Relaxed structures from a DFT study of Nb on Hf's site next to Y on Hf's site in HfO2 (P21/c)

They can include metastable forms and reference structures, such as a clean host or a free molecule. Learned potentials proposed many of the starting structures, and made any amorphous part.

A periodic cell (Hf46NbO96Y, charge +1, net moment 1 μB), relaxed in HSE06:
144
Lattice="-4.2463 10.3485 -5.2284 4.2463 10.3485 5.2284 11.134 -5.1742 -5.2284" pbc="T T T"
Hf 7.779 7.565 -8.94
O 6.223 6.477 -8.002
O 6.617 3.835 -7.809
O 6.707 9.097 -7.716
O 8.525 1.706 -7.051
O 3.414 6.88 -7.044
O 8.657 7.003 -6.999
Hf 5.088 2.79 -6.761
Hf -0.007 7.984 -6.754
Hf 5.121 7.97 -6.743
Y 7.351 5.318 -6.358
Hf 7.341 0.212 -6.315
Hf 2.214 5.39 -6.319
Hf 2.211 10.565 -6.324
Hf 7.317 10.578 -6.324
O 9.113 9.448 -6.084
O 9.059 -0.88 -6.015
O 3.929 4.305 -6.029
O 9.188 4.257 -5.95
O -1.195 9.475 -6.013
O 3.928 9.474 -6.024
O 10.906 -3.844 -5.355
O 10.863 6.559 -5.39
O 5.769 1.312 -5.35
O 10.911 1.325 -5.339
O 0.639 6.508 -5.349
O 0.64 11.681 -5.34
O 5.769 11.692 -5.349
O 10.89 11.664 -5.331
O 5.764 6.56 -5.246
O 6.194 3.803 -5.08
O 1.123 9.022 -5.116
O 6.248 9.06 -5.11
O 8.098 0.908 -4.439
O 2.945 6.049 -4.428
O -2.181 11.227 -4.401
O 2.951 11.239 -4.439
O 8.086 11.19 -4.439
O 8.199 6.12 -4.303
Hf 9.793 -0.209 -4.138
Hf 9.94 4.883 -4.121
Hf 4.663 4.963 -4.133
Hf -0.459 10.138 -4.136
Hf 9.811 10.136 -4.131
Hf 4.647 10.151 -4.146
Hf 9.8 15.3 -4.149
Hf 12.065 2.343 -3.693
Hf 6.884 2.372 -3.7
Hf 1.775 7.549 -3.71
Hf 12.04 7.555 -3.691
Hf 1.769 12.719 -3.699
Hf 6.893 12.718 -3.707
Hf 12.019 12.718 -3.699
Hf 6.796 7.624 -3.65
O 8.62 8.568 -3.479
O 8.615 -1.691 -3.395
O 3.478 3.469 -3.399
O 8.584 3.56 -3.394
O 3.495 8.637 -3.407
O -1.652 8.65 -3.397
O -1.59 13.796 -3.37
O 3.469 13.829 -3.4
O 8.569 13.822 -3.421
O 5.33 1.257 -2.734
O 10.455 1.26 -2.722
O 0.215 6.423 -2.74
O 5.3 6.427 -2.686
O 10.492 6.406 -2.73
O 0.177 11.639 -2.716
O 5.317 11.601 -2.729
O 10.448 11.569 -2.727
O 5.339 16.784 -2.73
O 5.809 -1.252 -2.505
O 0.678 3.913 -2.496
O 5.797 3.921 -2.478
O 10.956 3.887 -2.495
O 0.679 9.107 -2.51
O 5.797 9.093 -2.496
O 10.916 9.079 -2.51
O 5.797 14.262 -2.504
O 0.63 14.238 -2.448
O 2.517 1.704 -1.816
O 7.653 1.713 -1.825
O 12.793 1.685 -1.81
O 2.504 6.893 -1.8
O 7.618 6.895 -1.809
O 12.781 6.885 -1.815
O 7.633 12.048 -1.829
O 2.521 12.054 -1.827
O 2.523 17.24 -1.809
Hf -0.89 2.799 -1.523
Hf 4.227 2.801 -1.523
Hf 9.348 2.819 -1.517
Hf -0.875 7.956 -1.534
Hf 4.208 7.975 -1.505
Hf 9.356 7.952 -1.532
Nb -0.91 13.192 -1.518
Hf 4.235 13.152 -1.529
Hf 1.333 0.211 -1.086
Hf 1.337 5.379 -1.09
Hf 6.448 5.391 -1.068
Hf 11.598 5.391 -1.075
Hf 1.336 10.574 -1.105
Hf 6.454 10.568 -1.076
Hf 1.35 15.749 -1.075
O 3.045 4.285 -0.776
O 8.162 4.297 -0.781
O 13.305 4.288 -0.798
O 3.054 9.496 -0.806
O 8.178 9.463 -0.826
O 3.042 14.636 -0.793
O 4.876 6.51 -0.091
O 10.012 6.504 -0.122
O 4.885 11.682 -0.111
O 0.246 3.84 0.126
O 10.481 3.848 0.109
O 5.363 3.851 0.143
O 0.347 9.007 0.136
O 5.359 9.021 0.116
O 10.494 9.01 0.108
O 0.211 14.17 0.092
O 5.365 14.192 0.112
O 0.246 19.36 0.094
O 2.085 6.021 0.808
O 7.202 6.06 0.807
O 12.335 6.06 0.791
O 2.048 11.22 0.795
O 7.211 11.229 0.786
O 2.077 16.389 0.797
Hf 3.808 4.972 1.094
Hf 8.915 4.964 1.094
Hf 3.788 10.14 1.087
Hf 8.926 10.131 1.074
Hf 3.802 15.307 1.084
Hf 6.024 7.558 1.534
Hf 11.155 7.552 1.53
Hf 6.02 12.72 1.529
O 2.634 8.621 1.819
O 7.738 8.646 1.816
O 2.605 13.82 1.821
O 4.466 6.419 2.515
O 4.444 11.605 2.494
O 4.932 9.096 2.727
Hf 3.369 7.975 3.705

A periodic cell (Hf46NbO96Y), relaxed in HSE06:
144
Lattice="-4.2463 10.3485 -5.2284 4.2463 10.3485 5.2284 11.134 -5.1742 -5.2284" pbc="T T T"
Hf 7.783 7.564 -8.947
O 6.223 6.483 -8.009
O 6.618 3.84 -7.803
O 6.708 9.098 -7.727
O 8.525 1.713 -7.045
O 3.404 6.879 -7.048
O 8.667 7.005 -7.042
Hf 5.092 2.792 -6.758
Hf -0.009 7.981 -6.754
Hf 5.123 7.967 -6.746
Hf 7.346 0.214 -6.314
Y 7.34 5.35 -6.315
Hf 2.212 5.387 -6.319
Hf 2.216 10.557 -6.313
Hf 7.321 10.576 -6.329
O 9.11 9.439 -6.076
O 9.066 -0.88 -6.02
O 3.915 4.295 -6.027
O 9.172 4.271 -5.983
O -1.194 9.476 -6.019
O 3.935 9.465 -6.02
O 10.907 -3.841 -5.362
O 5.767 1.301 -5.35
O 10.878 6.587 -5.408
O 5.772 11.676 -5.352
O 10.905 1.334 -5.338
O 0.634 6.505 -5.349
O 5.694 6.557 -5.275
O 0.645 11.678 -5.339
O 10.895 11.682 -5.337
O 6.173 3.782 -5.081
O 1.119 9.016 -5.114
O 6.275 9.037 -5.12
O 8.101 11.221 -4.462
O 8.088 0.882 -4.431
O 2.934 6.038 -4.425
O -2.175 11.229 -4.415
O 2.958 11.222 -4.427
O 8.124 6.082 -4.338
Hf 9.796 -0.214 -4.138
Hf 9.789 4.946 -4.128
Hf 4.669 4.966 -4.135
Hf -0.459 10.136 -4.138
Hf 4.677 10.123 -4.141
Hf 9.809 10.139 -4.119
Hf 9.799 15.303 -4.144
Hf 6.884 2.363 -3.696
Hf 12.035 2.38 -3.701
Hf 1.776 7.544 -3.706
Hf 6.896 7.537 -3.692
Hf 12.031 7.554 -3.699
Hf 1.774 12.708 -3.701
Hf 6.896 12.716 -3.711
Hf 12.017 12.728 -3.696
O 8.613 -1.695 -3.403
O 3.478 3.471 -3.395
O 8.605 3.463 -3.401
O -1.646 8.645 -3.406
O 3.491 8.632 -3.414
O 8.615 8.662 -3.408
O -1.592 13.811 -3.385
O 3.471 13.822 -3.407
O 8.565 13.833 -3.413
O 5.323 1.254 -2.726
O 10.457 1.256 -2.723
O 0.214 6.423 -2.736
O 5.323 6.423 -2.695
O 10.479 6.434 -2.737
O 0.179 11.632 -2.725
O 5.32 11.604 -2.737
O 10.45 11.576 -2.725
O 5.331 16.782 -2.732
O 5.808 -1.255 -2.501
O 0.678 3.916 -2.497
O 5.801 3.915 -2.477
O 10.929 3.91 -2.491
O 0.68 9.103 -2.509
O 5.798 9.095 -2.499
O 10.945 9.087 -2.502
O 5.793 14.263 -2.503
O 0.627 14.237 -2.446
O 2.517 1.708 -1.814
O 7.642 1.703 -1.809
O 12.789 1.692 -1.823
O 2.515 6.889 -1.81
O 7.631 6.907 -1.784
O 12.784 6.877 -1.824
O 7.64 12.037 -1.836
O 2.517 12.054 -1.825
O 2.519 17.24 -1.808
Hf -0.89 2.799 -1.531
Hf 4.231 2.803 -1.521
Hf 9.349 2.808 -1.524
Hf -0.875 7.97 -1.525
Hf 4.231 7.979 -1.525
Hf 9.357 7.976 -1.528
Hf 4.231 13.147 -1.532
Nb -0.913 13.19 -1.524
Hf 1.333 0.212 -1.092
Hf 1.337 5.39 -1.089
Hf 6.457 5.395 -1.078
Hf 11.588 5.391 -1.089
Hf 1.324 10.567 -1.094
Hf 6.456 10.558 -1.088
Hf 1.342 15.749 -1.071
O 3.044 4.291 -0.781
O 8.169 4.3 -0.793
O 13.299 4.287 -0.795
O 3.053 9.487 -0.808
O 8.173 9.468 -0.793
O 3.04 14.639 -0.797
O 4.882 6.511 -0.1
O 10.014 6.5 -0.121
O 4.887 11.678 -0.12
O 0.249 3.845 0.119
O 5.361 3.85 0.142
O 10.481 3.841 0.113
O 0.309 9.035 0.134
O 5.361 9.019 0.115
O 10.494 9.008 0.111
O 0.213 14.191 0.101
O 5.359 14.188 0.112
O 0.245 19.371 0.095
O 2.081 6.048 0.8
O 7.199 6.051 0.811
O 12.336 6.061 0.787
O 2.058 11.229 0.789
O 7.208 11.232 0.791
O 2.074 16.39 0.801
Hf 3.802 4.981 1.086
Hf 8.917 4.961 1.089
Hf 3.787 10.139 1.078
Hf 8.923 10.132 1.081
Hf 3.798 15.307 1.085
Hf 11.154 7.547 1.527
Hf 6.025 7.554 1.532
Hf 6.023 12.721 1.527
O 2.621 8.636 1.819
O 7.735 8.643 1.821
O 2.607 13.817 1.816
O 4.463 6.421 2.509
O 4.449 11.605 2.488
O 4.928 9.094 2.724
Hf 3.359 7.979 3.702

A periodic cell (Hf46NbO96Y, charge -1, net moment 1 μB), relaxed in HSE06:
144
Lattice="-4.2463 10.3485 -5.2284 4.2463 10.3485 5.2284 11.134 -5.1742 -5.2284" pbc="T T T"
Hf 7.784 7.543 -8.928
O 6.226 6.422 -7.941
O 6.703 3.921 -7.738
O 6.687 9.084 -7.726
O 8.535 1.681 -7.061
O 8.522 6.873 -7.053
O 3.385 6.882 -7.046
Hf 5.131 2.824 -6.751
Hf -0.013 7.974 -6.761
Hf 5.108 7.97 -6.753
Hf 7.343 0.218 -6.317
Hf 2.21 5.388 -6.308
Nb 7.336 5.419 -6.307
Hf 2.202 10.553 -6.315
Hf 7.342 10.565 -6.32
O 8.992 4.274 -6.139
O 9.054 -0.891 -6.023
O 3.909 4.287 -6.018
O -1.188 9.483 -6.044
O 3.923 9.464 -6.022
O 9.054 9.464 -6.023
O 5.765 1.326 -5.351
O 10.967 6.575 -5.373
O 10.903 -3.842 -5.332
O 10.874 1.317 -5.339
O 0.635 6.507 -5.343
O 5.674 6.516 -5.341
O 0.641 11.68 -5.344
O 5.77 11.673 -5.339
O 10.896 11.688 -5.342
O 6.236 3.84 -5.116
O 1.118 9.01 -5.125
O 6.242 9.024 -5.116
O 7.913 6.039 -4.501
O 8.066 0.844 -4.421
O 2.94 6.04 -4.42
O -2.165 11.221 -4.431
O 2.947 11.214 -4.42
O 8.086 11.23 -4.432
Hf 4.681 4.965 -4.152
Hf 9.797 -0.219 -4.141
Y 9.792 4.992 -4.14
Hf -0.45 10.131 -4.147
Hf 4.668 10.14 -4.144
Hf 9.8 10.136 -4.136
Hf 9.812 15.303 -4.133
Hf 6.9 2.364 -3.69
Hf 12.013 2.385 -3.705
Hf 1.77 7.548 -3.7
Hf 6.865 7.563 -3.707
Hf 12.045 7.556 -3.694
Hf 1.771 12.718 -3.702
Hf 6.904 12.724 -3.695
Hf 12.031 12.723 -3.699
O -1.613 8.608 -3.453
O 8.617 -1.724 -3.414
O 8.591 3.365 -3.375
O 3.49 3.463 -3.411
O 3.494 8.631 -3.416
O 8.621 8.618 -3.427
O -1.637 13.811 -3.418
O 3.485 13.813 -3.413
O 8.613 13.826 -3.402
O 5.311 1.246 -2.725
O 10.459 1.239 -2.723
O 0.207 6.429 -2.728
O 5.32 6.436 -2.718
O 10.519 6.506 -2.653
O 0.202 11.607 -2.741
O 5.329 11.61 -2.729
O 10.448 11.618 -2.732
O 5.32 16.776 -2.724
O 5.806 -1.262 -2.508
O 0.687 3.922 -2.496
O 5.801 3.92 -2.497
O 0.684 9.104 -2.529
O 5.797 9.103 -2.497
O 10.932 9.117 -2.502
O 0.678 14.266 -2.498
O 5.799 14.267 -2.49
O 10.979 3.873 -2.438
O 2.514 1.719 -1.81
O 7.623 1.688 -1.785
O 12.789 1.691 -1.823
O 2.512 6.896 -1.809
O 7.658 6.866 -1.84
O 12.825 6.86 -1.818
O 2.523 12.06 -1.822
O 7.65 12.064 -1.813
O 2.517 17.236 -1.818
Hf -0.882 2.803 -1.521
Hf 4.232 2.806 -1.529
Hf 9.351 2.794 -1.531
Hf -0.902 7.997 -1.533
Hf 4.229 7.98 -1.524
Hf 9.373 7.967 -1.532
Hf -0.886 13.157 -1.528
Hf 4.229 13.151 -1.526
Hf 1.336 0.214 -1.086
Hf 1.325 5.4 -1.082
Hf 6.462 5.391 -1.09
Hf 11.596 5.388 -1.082
Hf 1.332 10.559 -1.089
Hf 6.466 10.572 -1.086
Hf 1.331 15.739 -1.082
O 3.048 4.305 -0.8
O 8.175 4.298 -0.795
O 13.314 4.289 -0.784
O 3.071 9.491 -0.807
O 8.172 9.472 -0.806
O 3.048 14.646 -0.798
O 4.888 6.507 -0.113
O 10.011 6.498 -0.095
O 4.893 11.684 -0.113
O 0.304 8.972 0.047
O 0.243 3.843 0.118
O 5.361 3.845 0.116
O 10.487 3.845 0.138
O 5.371 9.016 0.117
O 10.487 9.006 0.109
O 0.243 14.225 0.124
O 5.358 14.192 0.12
O 0.249 19.37 0.113
O 2.074 6.056 0.796
O 7.203 6.055 0.792
O 12.341 6.052 0.802
O 2.087 11.221 0.804
O 7.203 11.224 0.801
O 2.079 16.397 0.791
Hf 3.787 4.963 1.083
Hf 8.921 4.958 1.09
Hf 3.796 10.135 1.088
Hf 8.922 10.132 1.078
Hf 3.795 15.315 1.089
Hf 6.02 7.547 1.526
Hf 11.145 7.54 1.527
Hf 6.024 12.726 1.53
O 2.615 8.635 1.813
O 7.737 8.636 1.81
O 2.62 13.822 1.823
O 4.452 6.427 2.498
O 4.459 11.603 2.501
O 4.928 9.091 2.729
Hf 3.35 7.975 3.698

A periodic cell (Hf46NbO96Y, charge +1, net moment 1 μB), relaxed in DD-r2SCAN (22% exact exchange):
144
Lattice="-4.2408 10.328 -5.2028 4.2408 10.328 5.2028 11.0645 -5.164 -5.2028" pbc="T T T"
Hf 7.712 7.554 -8.898
O 6.159 6.464 -7.96
O 6.567 3.827 -7.778
O 6.657 9.081 -7.685
O 8.448 1.723 -6.999
O 3.361 6.888 -6.991
O 8.575 7.013 -6.946
Hf 5.046 2.781 -6.728
Hf -0.026 7.964 -6.722
Hf 5.077 7.951 -6.711
Hf 7.283 0.208 -6.286
Y 7.299 5.305 -6.335
Hf 2.184 5.376 -6.289
Hf 2.178 10.539 -6.293
Hf 7.262 10.553 -6.293
O 9.064 9.452 -6.071
O 9.01 -0.858 -6.006
O 3.91 4.318 -6.019
O -1.192 9.478 -6.002
O 3.904 9.475 -6.013
O 9.148 4.271 -5.941
O 10.788 6.544 -5.355
O 10.83 -3.835 -5.324
O 5.718 1.312 -5.319
O 10.835 1.322 -5.308
O 0.614 6.497 -5.318
O 10.814 11.642 -5.301
O 0.613 11.66 -5.308
O 5.717 11.669 -5.318
O 5.717 6.55 -5.218
O 6.157 3.793 -5.058
O 1.108 9.001 -5.097
O 6.207 9.04 -5.09
O 8.032 0.886 -4.4
O 2.904 6.016 -4.388
O 8.017 11.147 -4.398
O -2.2 11.182 -4.358
O 2.905 11.193 -4.397
O 8.133 6.082 -4.261
Hf 9.734 -0.206 -4.119
Hf 9.891 4.87 -4.101
Hf 4.63 4.955 -4.113
Hf -0.468 10.12 -4.116
Hf 4.612 10.135 -4.125
Hf 9.748 10.115 -4.111
Hf 9.74 15.272 -4.13
Hf 11.996 2.337 -3.676
Hf 6.839 2.37 -3.681
Hf 1.754 7.537 -3.693
Hf 11.967 7.542 -3.674
Hf 1.747 12.698 -3.681
Hf 6.845 12.696 -3.689
Hf 11.948 12.693 -3.684
Hf 6.749 7.617 -3.632
O 8.582 8.524 -3.484
O 8.575 -1.707 -3.397
O 3.466 3.441 -3.401
O 8.547 3.533 -3.394
O -1.638 8.609 -3.402
O 3.483 8.598 -3.409
O -1.579 13.746 -3.375
O 3.459 13.776 -3.405
O 8.531 13.773 -3.424
O 5.289 1.253 -2.715
O 10.389 1.255 -2.704
O 0.201 6.406 -2.722
O 5.262 6.413 -2.67
O 10.423 6.388 -2.713
O 10.381 11.544 -2.709
O 0.159 11.615 -2.695
O 5.275 11.576 -2.71
O 5.297 16.749 -2.711
O 5.779 -1.247 -2.498
O 0.673 3.907 -2.49
O 5.768 3.917 -2.471
O 10.907 3.878 -2.487
O 0.676 9.091 -2.504
O 5.765 9.08 -2.488
O 10.861 9.061 -2.504
O 5.768 14.237 -2.497
O 0.629 14.212 -2.445
O 2.484 1.722 -1.787
O 7.595 1.729 -1.796
O 12.711 1.702 -1.783
O 2.47 6.901 -1.772
O 7.557 6.907 -1.776
O 12.696 6.892 -1.788
O 7.573 12.047 -1.801
O 2.486 12.053 -1.797
O 2.488 17.228 -1.78
Hf -0.89 2.789 -1.517
Hf 4.204 2.792 -1.515
Hf 9.299 2.809 -1.51
Hf -0.873 7.934 -1.528
Hf 9.304 7.932 -1.525
Hf 4.183 7.955 -1.496
Hf 4.212 13.122 -1.521
Nb -0.907 13.159 -1.511
Hf 1.322 0.207 -1.082
Hf 1.325 5.363 -1.086
Hf 6.413 5.378 -1.062
Hf 11.536 5.376 -1.07
Hf 1.326 10.548 -1.101
Hf 6.418 10.545 -1.071
Hf 1.338 15.714 -1.071
O 3.043 4.298 -0.793
O 8.135 4.311 -0.795
O 13.253 4.301 -0.815
O 3.052 9.499 -0.822
O 8.15 9.467 -0.841
O 3.041 14.629 -0.811
O 4.844 6.498 -0.086
O 9.955 6.493 -0.116
O 4.853 11.661 -0.105
O 0.25 3.83 0.117
O 5.343 3.84 0.136
O 10.437 3.837 0.103
O 0.355 8.98 0.128
O 5.339 9.001 0.11
O 10.449 8.991 0.101
O 0.216 14.139 0.085
O 5.346 14.161 0.106
O 0.251 19.318 0.088
O 2.06 5.983 0.823
O 7.152 6.024 0.825
O 12.262 6.027 0.805
O 2.023 11.173 0.811
O 7.163 11.186 0.802
O 2.052 16.331 0.812
Hf 3.794 4.964 1.089
Hf 8.876 4.957 1.089
Hf 3.774 10.123 1.083
Hf 8.886 10.114 1.069
Hf 3.788 15.279 1.078
Hf 5.997 7.546 1.526
Hf 11.102 7.54 1.522
Hf 5.993 12.697 1.522
O 2.643 8.579 1.789
O 7.719 8.607 1.788
O 2.613 13.768 1.79
O 4.444 6.404 2.507
O 4.423 11.579 2.487
O 4.922 9.081 2.708
Hf 3.365 7.955 3.687

A periodic cell (Hf46NbO96Y), relaxed in DD-r2SCAN (22% exact exchange):
144
Lattice="-4.2408 10.328 -5.2028 4.2408 10.328 5.2028 11.0645 -5.164 -5.2028" pbc="T T T"
Hf 7.717 7.553 -8.903
O 6.16 6.471 -7.966
O 6.568 3.834 -7.77
O 6.658 9.083 -7.695
O 8.447 1.733 -6.99
O 3.35 6.888 -6.994
O 8.584 7.016 -6.986
Hf 5.05 2.783 -6.724
Hf 5.079 7.949 -6.713
Hf -0.027 7.962 -6.72
Hf 7.29 0.211 -6.283
Y 7.285 5.337 -6.286
Hf 2.182 5.374 -6.288
Hf 2.185 10.534 -6.281
Hf 7.267 10.552 -6.296
O 9.062 9.445 -6.063
O 9.018 -0.856 -6.01
O 3.894 4.308 -6.016
O 9.135 4.292 -5.977
O -1.191 9.48 -6.007
O 3.912 9.469 -6.008
O 10.802 6.573 -5.369
O 10.832 -3.831 -5.33
O 5.717 1.3 -5.318
O 10.829 1.333 -5.306
O 0.609 6.495 -5.317
O 0.619 11.658 -5.305
O 5.721 11.655 -5.32
O 10.82 11.661 -5.306
O 5.644 6.548 -5.244
O 6.133 3.771 -5.059
O 1.105 8.996 -5.094
O 6.235 9.017 -5.099
O 8.021 0.859 -4.391
O 2.893 6.005 -4.384
O -2.194 11.185 -4.371
O 2.915 11.178 -4.385
O 8.034 11.18 -4.422
O 8.055 6.046 -4.292
Hf 9.738 -0.209 -4.117
Hf 9.733 4.94 -4.108
Hf 4.636 4.959 -4.113
Hf -0.468 10.119 -4.116
Hf 4.644 10.107 -4.12
Hf 9.75 10.123 -4.1
Hf 9.741 15.276 -4.123
Hf 6.838 2.361 -3.677
Hf 11.965 2.377 -3.682
Hf 1.755 7.533 -3.688
Hf 6.849 7.526 -3.673
Hf 11.961 7.542 -3.68
Hf 1.753 12.688 -3.682
Hf 6.849 12.694 -3.692
Hf 11.947 12.706 -3.679
O 8.574 -1.71 -3.405
O 3.466 3.443 -3.396
O 8.57 3.434 -3.405
O -1.631 8.604 -3.41
O 3.479 8.594 -3.414
O 8.576 8.624 -3.409
O -1.58 13.761 -3.388
O 3.461 13.772 -3.41
O 8.527 13.785 -3.415
O 5.282 1.25 -2.706
O 10.392 1.252 -2.703
O 0.198 6.409 -2.717
O 5.283 6.408 -2.677
O 10.413 6.42 -2.716
O 0.16 11.61 -2.701
O 5.279 11.578 -2.717
O 10.384 11.553 -2.706
O 5.29 16.747 -2.713
O 5.779 -1.25 -2.493
O 0.674 3.911 -2.49
O 5.772 3.91 -2.469
O 10.876 3.905 -2.484
O 0.677 9.089 -2.502
O 5.769 9.079 -2.491
O 10.891 9.072 -2.496
O 5.764 14.237 -2.495
O 0.627 14.213 -2.443
O 2.484 1.727 -1.783
O 7.585 1.722 -1.779
O 12.707 1.71 -1.795
O 2.482 6.897 -1.782
O 7.573 6.916 -1.754
O 12.701 6.885 -1.795
O 7.581 12.035 -1.808
O 2.483 12.052 -1.796
O 2.486 17.229 -1.779
Hf -0.889 2.791 -1.522
Hf 4.208 2.795 -1.512
Hf 9.301 2.799 -1.517
Hf -0.873 7.952 -1.516
Hf 4.208 7.96 -1.516
Hf 9.308 7.957 -1.52
Hf 4.208 13.118 -1.523
Nb -0.908 13.159 -1.515
Hf 1.321 0.209 -1.086
Hf 1.326 5.376 -1.084
Hf 6.421 5.382 -1.073
Hf 11.526 5.378 -1.083
Hf 1.314 10.542 -1.086
Hf 6.419 10.534 -1.082
Hf 1.332 15.716 -1.067
O 3.042 4.305 -0.796
O 8.143 4.314 -0.809
O 13.246 4.3 -0.809
O 3.05 9.489 -0.822
O 8.146 9.471 -0.807
O 3.039 14.632 -0.812
O 4.852 6.501 -0.094
O 9.957 6.49 -0.114
O 4.857 11.657 -0.113
O 0.254 3.835 0.113
O 5.342 3.84 0.136
O 10.437 3.832 0.107
O 0.316 9.01 0.129
O 5.341 8.999 0.111
O 10.449 8.989 0.105
O 0.219 14.159 0.094
O 5.339 14.158 0.106
O 0.251 19.329 0.09
O 2.058 6.013 0.816
O 7.151 6.017 0.827
O 12.262 6.029 0.802
O 2.036 11.186 0.805
O 7.16 11.188 0.808
O 2.05 16.333 0.817
Hf 3.787 4.974 1.082
Hf 8.879 4.955 1.084
Hf 3.774 10.122 1.075
Hf 8.884 10.116 1.077
Hf 3.785 15.28 1.08
Hf 5.998 7.543 1.524
Hf 11.101 7.536 1.52
Hf 5.996 12.699 1.52
O 2.629 8.598 1.792
O 7.717 8.604 1.794
O 2.615 13.767 1.788
O 4.442 6.407 2.502
O 4.427 11.58 2.482
O 4.919 9.08 2.706
Hf 3.355 7.961 3.684

A periodic cell (Hf46NbO96Y, charge -1, net moment 1 μB), relaxed in DD-r2SCAN (22% exact exchange):
144
Lattice="-4.2408 10.328 -5.2028 4.2408 10.328 5.2028 11.0645 -5.164 -5.2028" pbc="T T T"
Hf 7.719 7.532 -8.884
O 6.165 6.408 -7.897
O 6.651 3.915 -7.704
O 6.638 9.067 -7.693
O 8.458 1.699 -7.006
O 3.332 6.891 -6.992
O 8.448 6.883 -7.001
Hf 5.087 2.812 -6.717
Hf -0.031 7.955 -6.727
Hf 5.064 7.952 -6.72
Hf 7.287 0.214 -6.285
Hf 2.179 5.373 -6.278
Nb 7.279 5.403 -6.275
Hf 2.171 10.529 -6.284
Hf 7.287 10.54 -6.288
O 8.952 4.287 -6.13
O 9.008 -0.867 -6.012
O 3.888 4.3 -6.007
O -1.184 9.485 -6.033
O 3.902 9.469 -6.012
O 9.008 9.467 -6.012
O 10.829 -3.833 -5.301
O 5.715 1.324 -5.318
O 10.8 1.316 -5.307
O 0.61 6.496 -5.311
O 5.621 6.51 -5.308
O 10.894 6.566 -5.342
O 0.616 11.659 -5.312
O 5.72 11.652 -5.307
O 10.821 11.666 -5.309
O 6.195 3.827 -5.095
O 1.104 8.989 -5.104
O 6.204 9.005 -5.096
O 7.841 6.001 -4.456
O 7.996 0.817 -4.378
O 2.898 6.005 -4.379
O -2.182 11.177 -4.391
O 2.904 11.168 -4.378
O 8.018 11.186 -4.39
Hf 9.739 -0.216 -4.12
Hf 4.647 4.958 -4.13
Y 9.734 4.984 -4.117
Hf -0.459 10.114 -4.125
Hf 4.634 10.123 -4.122
Hf 9.743 10.119 -4.115
Hf 9.754 15.276 -4.112
Hf 6.853 2.362 -3.672
Hf 11.944 2.383 -3.686
Hf 1.75 7.535 -3.683
Hf 11.974 7.544 -3.677
Hf 6.819 7.551 -3.688
Hf 1.751 12.696 -3.684
Hf 6.857 12.701 -3.678
Hf 11.961 12.7 -3.681
O -1.599 8.568 -3.455
O 8.581 -1.743 -3.417
O 8.558 3.329 -3.38
O 3.478 3.433 -3.412
O 3.482 8.592 -3.418
O 8.584 8.578 -3.43
O -1.623 13.764 -3.421
O 3.475 13.763 -3.417
O 8.576 13.775 -3.404
O 5.27 1.24 -2.706
O 10.395 1.233 -2.703
O 0.192 6.414 -2.709
O 5.279 6.42 -2.698
O 0.188 11.581 -2.722
O 5.289 11.584 -2.71
O 10.384 11.592 -2.712
O 5.28 16.74 -2.705
O 10.456 6.491 -2.634
O 5.777 -1.257 -2.501
O 0.684 3.916 -2.489
O 5.772 3.914 -2.49
O 0.681 9.088 -2.521
O 5.768 9.087 -2.489
O 10.879 9.1 -2.494
O 0.675 14.24 -2.491
O 5.77 14.24 -2.483
O 10.926 3.866 -2.43
O 2.482 1.736 -1.781
O 7.562 1.711 -1.753
O 12.708 1.707 -1.794
O 2.48 6.903 -1.782
O 7.6 6.875 -1.811
O 12.743 6.868 -1.789
O 2.491 12.057 -1.794
O 7.592 12.06 -1.785
O 2.485 17.224 -1.789
Hf -0.879 2.794 -1.513
Hf 4.209 2.796 -1.52
Hf 9.303 2.784 -1.523
Hf 9.323 7.949 -1.523
Hf -0.897 7.975 -1.525
Hf 4.206 7.961 -1.516
Hf -0.883 13.128 -1.521
Hf 4.207 13.121 -1.518
Hf 1.326 0.21 -1.081
Hf 1.315 5.385 -1.077
Hf 6.426 5.376 -1.085
Hf 11.535 5.374 -1.076
Hf 1.322 10.536 -1.084
Hf 6.429 10.547 -1.08
Hf 1.321 15.705 -1.077
O 3.047 4.318 -0.815
O 8.15 4.313 -0.814
O 13.262 4.301 -0.799
O 3.069 9.493 -0.822
O 8.144 9.474 -0.82
O 3.047 14.639 -0.814
O 4.857 6.497 -0.106
O 9.956 6.487 -0.089
O 4.862 11.663 -0.107
O 0.312 8.95 0.043
O 0.249 3.833 0.112
O 5.343 3.835 0.11
O 10.442 3.835 0.132
O 5.352 8.996 0.111
O 10.442 8.985 0.103
O 0.249 14.195 0.119
O 5.339 14.161 0.114
O 0.255 19.328 0.108
O 2.053 6.023 0.811
O 7.155 6.021 0.808
O 12.268 6.018 0.818
O 2.064 11.177 0.819
O 7.156 11.18 0.817
O 2.057 16.343 0.807
Hf 3.775 4.957 1.078
Hf 8.883 4.951 1.084
Hf 3.782 10.118 1.083
Hf 8.883 10.115 1.074
Hf 3.782 15.287 1.084
Hf 5.993 7.535 1.519
Hf 11.093 7.528 1.519
Hf 5.998 12.704 1.522
O 2.624 8.596 1.786
O 7.72 8.596 1.782
O 2.629 13.772 1.795
O 4.432 6.412 2.492
O 4.438 11.577 2.494
O 4.919 9.075 2.711
Hf 3.348 7.956 3.682
